cubic In₇Te (space group Fm3̄m), +1.6% [111] uniaxial strain, lateral dimensions fixed
functional: DFT-r2SCAN
strain-induced change in total energy: 1.259 meV per atom
σ (uniaxial, tension positive): 0.933 GPa

monoclinic Li₂NiBr₅ (space group Cm), ε_biax = -1.6% in the (010) plane
functional: PET-OMat-S (machine-learned potential)
strain-induced change in total energy: 0.742 meV per atom
⟨σ∥⟩ (tension positive): -0.282 GPa

monoclinic Pd₈AuGe₂ (space group C2/m), ε_biax = -3% in the (001) plane
functional: MACE-MPA-0 (machine-learned potential)
strain-induced change in total energy: 13.93 meV per atom
⟨σ∥⟩ (tension positive): -4.375 GPa

tetragonal NpRh₂Ge₂ (space group I4/mmm), ε_biax = +0.5% in the (110) plane
functional: CHGNet 0.3.0 (machine-learned potential)
strain-induced change in total energy: 0.393 meV per atom
⟨σ∥⟩ (tension positive): 0.685 GPa

Hf5ZrSn2Ge (space group Amm2), +2.4% uniaxial strain along [010], other dimensions held
functional: DFT-r2SCAN
remark: doubtful
strain-induced change in total energy: 8.097 meV per atom

rhombohedral MgIn₂HfO₆ (space group R3̄), [11̄00] axis strained uniaxially by -1.5%
functional: DFT-r2SCAN
strain-induced change in total energy: 2.002 meV per atom
σ (uniaxial, tension positive): -3.285 GPa

ZnSiO3 (space group R32), -1.5% biaxial strain in the (0001) plane
functional: SevenNet-l3i5 (machine-learned potential)
strain-induced change in total energy: 5.859 meV per atom
⟨σ∥⟩ (tension positive): -6.879 GPa

α-PbO (space group P4/nmm), -1% uniaxial strain along [110]
functional: r2SCAN+rVV10
strain-induced change in total energy: 0.769 meV per atom
σ (uniaxial, tension positive): -1.255 GPa

monoclinic BiSe₂ (space group C2/m), ε_biax = +0.75% in the (001) plane
functional: PET-MAD-S 1.6+D3(BJ) (machine-learned potential)
strain-induced change in total energy: 0.893 meV per atom
⟨σ∥⟩ (tension positive): 0.672 GPa

rhombohedral LaNiO₃ (space group R3̄c), [11̄00] axis strained uniaxially by -1.2%
functional: DFT-PBEsol
remark: doubtful: the cells may differ in a second way, such as a distortion that only some of them made, so their differences needn't come from the stated change
strain-induced change in total energy: -0.260 meV per atom
σ (uniaxial, tension positive): -0.076 GPa

monoclinic TaAs₂ (space group C2/m), under biaxial strain of +2% in the (001) plane, other dimensions fixed
functional: MS-B86bl
strain-induced change in total energy: 14.63 meV per atom
⟨σ∥⟩ (tension positive): 6.363 GPa

trigonal ordered CdS₀.₅Se₀.₅ (space group P3m1), shear strain of +2.25% between the [112̄0] and [11̄00] directions
functional: Stillinger-Weber (force field)
strain-induced change in total energy: 1.506 meV per atom
shear stress: 0.817 GPa